DFT results

According to r2SCAN with semicore states, an In atom (bonded to 5 O at 2.12 to 2.31 Å) in low-density a-InGaZnO4 (ρ = 4.75 g/cm³) (pristine, quenched model 4) (remark: such values missed their lab check, which had only other elements; a learned potential made the glass) has a ¹¹⁵In nuclear quadrupole coupling constant (C_Q) of -198 MHz.
According to LAK on r2SCAN geometries, an In atom (bonded to 5 O at 2.05 to 2.31 Å) (the lower in coupling of 2 such) in In-Ga-Zn oxide (amorphous, 3:1:1 metal atomic ratio) (pristine, quenched model 2) (remark: such values missed their lab check, which had only other elements; a learned potential made the glass) has a ¹¹⁵In nuclear quadrupole coupling constant (C_Q) of -252 MHz.
According to LAK on r2SCAN geometries, an In atom (bonded to 5 O; to 6 O without the defect; 3.18 Å from the defect) at an O vacancy holding two H (charge 0; as two H on metals; the missing O was bonded to 4 In; nearest metals In at 2.1 Å, In at 2.4 Å, In at 2.7 Å, In at 2.8 Å and In at 3.5 Å) in In2O3 in the amorphous state (remark: such values missed their lab check, which had only other elements; a learned potential made the glass; includes a lasting rearrangement of the glass) has a ¹¹⁵In nuclear quadrupole coupling constant (C_Q) of 177 MHz.
According to LAK on r2SCAN geometries, an In atom (bonded to 6 O; to 5 O without the defect; 3.52 Å from the defect) at interstitial H (charge -1; as H on metal; nearest metals In at 1.8 Å, In at 1.9 Å, Ga at 3.1 Å, Ga at 3.3 Å and In at 3.3 Å) in In-Ga-Zn oxide (amorphous, 10:1:1 metal atomic ratio) (remark: such values missed their lab check, which had only other elements; a learned potential made the glass; usually not the lowest form at this charge; includes a lasting rearrangement of the glass) has a ¹¹⁵In nuclear quadrupole coupling constant (C_Q) of -103 MHz.